Computed values

| formula | system | functional | remark | formation energy relative to the unstrained crystal at -1.5% hydrostatic volume strain, charge +1, Fermi energy at the valence band edge [meV] | formation energy relative to the unstrained crystal at +1.5% hydrostatic volume strain, charge +1, Fermi energy at the valence band edge [meV] | ΔE_form (-2% biaxial strain, (001) plane, q = +1, EF at VBM) [meV] | ΔE_form (+2% biaxial strain, (001) plane, q = +1, EF at VBM) [meV] | formation energy relative to the unstrained crystal at -1% strain under [100] uniaxial stress, charge +1, Fermi energy at the valence band edge [meV] | formation energy relative to the unstrained crystal at +1% strain under [100] uniaxial stress, charge +1, Fermi energy at the valence band edge [meV] |
|---|---|---|---|---|---|---|---|---|---|
| monoclinic HfO2 | nearest-neighbor N_O–Ca_Hf pair, lowest formation energy configuration for each q | HSE06 | the supercell may bias an open shell's anisotropy; not checked against measurements | 199 | -203 | 279 | -405 | 74 | -80 |